Computed values

beta-SiC, Fe substitutional on C (FeC), neutral, Fe relaxed off the site, like an interstitial beside a vacancy
functional: HSE06
remark: from a small supercell, whose images affect the defect strongly
on-site spring constant k_min of iron in the most compliant direction: 13.6 eV/Å²
intermediate principal on-site spring constant k_mid of iron: 28.4 eV/Å²
maximum principal value of the onsite force-constant tensor Φii of the iron atom: 28.4 eV/Å²